PbZn16Si16Sb31 (No. 5) was studied in HSEsol, where its theoretical band gap equals 0.00 eV.

Within HSE06, InGeS3 (P-31m) is found to have a theoretical band gap of 2.02 eV.

Within r²SCAN+rVV10, Tl2BeGeTe4 (I-42m) is found to have a theoretical band gap of 0.62 eV.

Zr2HfN4 (No. 62) was studied in HSE06, where its theoretical band gap equals 1.98 eV.

Within DD-r²SCANH with spin-orbit coupling, CdMgO2 (No. 166) is found to have a theoretical band gap of 3.97 eV.

Within HSE06, C5H9ON (P21/c) is found to have a theoretical band gap of 5.98 eV.

Pb3B2O6 (No. 12) was studied in r²SCAN+rVV10, where its theoretical band gap equals 3.05 eV.

CdAg2SiTe2S2 (No. 5) was studied in HSE06, where its theoretical band gap equals 1.64 eV.

Ga3Co2Ti3 (No. 123) was studied in r2SCAN, where its theoretical band gap equals 0.00 eV.

Within r2SCAN, RhPdSn (Pnma) is found to have a theoretical band gap of 0.00 eV.

Within HSE06, ZnSbO2Cl (P21/c) is found to have a theoretical band gap of 4.30 eV.

MgGa2Te4 (I-4) was studied in HSE06, where its theoretical band gap equals 2.18 eV.

kesterite SnBeCu2Se4 was studied in an optimally tuned hybrid with spin-orbit coupling, where its theoretical band gap equals 1.14 eV.

Cs2HgO2 (I4/mmm) was studied in DD-r²SCANH with spin-orbit coupling, where its theoretical band gap equals 4.95 eV.

Within HSE06, wurtzite-derived MoZn3N4 is found to have a theoretical band gap of 3.40 eV.

ZrCrAgS4 (No. 74) was studied in r²SCANh, where its theoretical band gap equals 1.44 eV.

Within r2SCAN, Ga2Mo (No. 180) is found to have a theoretical band gap of 0.00 eV.

PbGe3Se4 (No. 6) was studied in G0W0 with spin-orbit coupling, where its theoretical band gap equals 1.02 eV.

Pa3MgO8 (No. 221) was studied in HSE06, where its theoretical band gap equals 0.00 eV.

Within HSE06, SnGa4Sb2Te (No. 82) is found to have a theoretical band gap of 0.61 eV.

BiHoBa2O6 (No. 225) was studied in HSE06 (remark: 4f levels left out), where its theoretical band gap equals 3.71 eV.

Within HSE06, GaBi7Ge8Te20 (No. 156) is found to have a theoretical band gap of 1.06 eV.

Ca16Al24Cr3O64Se (No. 82) was studied in HSE06, where its theoretical band gap equals 4.29 eV.

Within r2SCAN, HfLi2N2 (No. 164) is found to have a theoretical band gap of 2.28 eV.